* t-phase Hf0.5Zr0.5O2 (P42/nmc) with 3.12% Mg (cation-site basis) and 1.56% compensating O vacancies (O-site basis), stress-free, one quasi-random Zr16Hf15MgO63 cell: r²SCAN+rVV10 (remark: this method missed its lab check; the cell is held, and may deform if free; functionals disagree widely) mean strain-clamped static permittivity, electronic plus ionic 62.5, ε_min^S (static, smallest principal value) 18.8, middle eigenvalue of the static dielectric tensor at fixed strain 77.4, greatest principal value of the static relative permittivity tensor at zero strain change 91.3
* Sc-substituted polar orthorhombic Hf0.5Zr0.5O2 with Sc on 6.25% of cation sites and 1.56% of the O sites vacant to compensate it, stress-free, one quasi-random Hf15Zr15Sc2O63 cell: LDA mean strain-clamped static permittivity, electronic plus ionic 22.6, ε_11^S (static, a = long axis) 19.9, clamped static relative permittivity along b 24.2, clamped static relative permittivity along the polar axis c 23.8